Q: What does DFT-r2SCAN give for Mo2MnSi2(211) surface (space group P4/mbm)?
A: The surface energy is 1.97 J/m^2.

Task: estimate the DFT-r2SCAN result for the (001) surface of Cu6NbO8 (space group I422).
Answer: surface energy 0.55 J/m^2

Q: What does DFT-r2SCAN give for Mg2Ti3Fe2(001) surface (space group I4/mmm)?
A: The surface energy is 0.84 J/m^2.

Task: estimate the DFT-r2SCAN result for Zr3Si(211) surface (space group P4_2/n).
Answer: surface energy 1.97 J/m^2

Q: What does DFT-r2SCAN give for Li2NbO3(103) surface (space group Immm)?
A: The surface energy is 0.93 J/m^2.

Task: estimate the DFT-r2SCAN result for MgCuGa2(001) surface (space group Pnma).
Answer: surface energy 0.86 J/m^2

Q: What does DFT-r2SCAN give for the (11-20) surface of SrCaBiTaO6 (space group R3)?
A: The surface energy is 0.98 J/m^2.

Q: What does r2SCAN+rVV10 give for Sr2HfTe4(001) surface (space group Pbam)?
A: The surface energy is 0.52 J/m^2.

Task: estimate the DFT-r2SCAN result for FeCo2Al4(110) surface (space group I4/mmm).
Answer: surface energy 2.06 J/m^2

Q: What does DFT-r2SCAN give for CuIr2O6(10-10) surface (space group P321)?
A: The surface energy is 1.45 J/m^2.

Q: What does DFT-r2SCAN give for the (001) surface of Cs5Ge3 (space group C2)?
A: The surface energy is 0.09 J/m^2.

Task: estimate the r2SCAN+rVV10 result for Ti(CN2)2(001) surface (space group Pbcn).
Answer: surface energy 0.53 J/m^2